[r2SCAN meta-GGA] zinc pyrovanadate (P-1): formation enthalpy = -2.21 eV atom⁻¹
[r²SCAN+rVV10] FePb2Sb (C2/m): formation enthalpy = 0.05 eV atom⁻¹
[r2SCAN meta-GGA] Sc2Ta3Ir5 (P2/m): formation enthalpy = -0.78 eV atom⁻¹
[r²SCAN+rVV10] HfSbPS6 (P-1): formation enthalpy = -0.79 eV atom⁻¹
[r2SCAN meta-GGA] Ba2LuO3(O2) (Cm): formation enthalpy = -2.63 eV atom⁻¹
[r²SCAN+rVV10] MnNi2Bi (Pmna): formation enthalpy = -0.12 eV atom⁻¹
[r2SCAN meta-GGA] CaGeO2(O2) (Pmma): formation enthalpy = -1.88 eV atom⁻¹
[r2SCAN meta-GGA] niobium dinitride (Cmce): formation enthalpy = -0.56 eV atom⁻¹
[r²SCAN+rVV10] UReO6 (P21/m): formation enthalpy = -2.47 eV atom⁻¹
[HSE06 hybrid DFT] Al2SeO6 (P42/mnm): formation enthalpy = -1.95 eV atom⁻¹
[r2SCAN meta-GGA] ThC (Cm): formation enthalpy = -0.38 eV atom⁻¹ [experiment: ThC (Fm-3m): formation enthalpy -29.6 kcal/mol (298.15 K, combustion calorimetry)]
[r2SCAN meta-GGA] Nb2InSn (Pm): formation enthalpy = -0.12 eV atom⁻¹
[r2SCAN meta-GGA] Co2Ni4Si3 (Pnma): formation enthalpy = -0.46 eV atom⁻¹
[r2SCAN meta-GGA] MnBe4Al (F-43m): formation enthalpy = -0.18 eV atom⁻¹
[r2SCAN meta-GGA] La12Fe6Sn (Im-3): formation enthalpy = 0.04 eV atom⁻¹
[r²SCAN+U] ZnNiGeO4 (Imma): formation enthalpy = -1.72 eV atom⁻¹
[r²SCAN+rVV10] CuNiFeKrS4 (C2/m): formation enthalpy = -0.37 eV atom⁻¹
[r2SCAN meta-GGA] Y2NbPd9 (P4/mmm): formation enthalpy = -0.74 eV atom⁻¹
[r2SCAN meta-GGA] lithium peroxide (C2/m): formation enthalpy = -1.50 eV atom⁻¹ [experiment: Li2O2 (P63/mmc): formation enthalpy -151.9 kcal/mol, or -1.647 eV/atom (298 K)]
[r²SCAN+rVV10] CuAuSe (I41/a): formation enthalpy = 0.14 eV atom⁻¹
[r²SCAN+U] NaFeGa4O8 (Pm): formation enthalpy = -2.06 eV atom⁻¹
[r2SCAN meta-GGA] silver aluminum sulfide (P3m1): formation enthalpy = -0.84 eV atom⁻¹
[r2SCAN meta-GGA] CuHfF2 (P2): formation enthalpy = -2.49 eV atom⁻¹
[r2SCAN meta-GGA] CrIrSi2 (P21): formation enthalpy = -0.41 eV atom⁻¹
[HSEsol] Ba6Zn6ZrS14 (I4/mcm): formation enthalpy = -1.69 eV atom⁻¹
[r2SCAN meta-GGA] Ti5Si2O (Pnma): formation enthalpy = -1.22 eV atom⁻¹
[r2SCAN meta-GGA] Fe3Ni24Ge5 (Pm-3m): formation enthalpy = -0.17 eV atom⁻¹
[r2SCAN meta-GGA] Sr2CuTaO6 (Fm-3m): formation enthalpy = -2.63 eV atom⁻¹
[r2SCAN meta-GGA] Sc5Co4Pd6Al4Sb (I-4): formation enthalpy = -0.73 eV atom⁻¹
[r2SCAN meta-GGA] ScIn5O4 (P-3m1): formation enthalpy = -1.68 eV atom⁻¹
[r2SCAN meta-GGA] Ni2Pd13 (P-1): formation enthalpy = 0.00 eV atom⁻¹
[r2SCAN meta-GGA] YZrIrO6 (Pca21): formation enthalpy = -2.62 eV atom⁻¹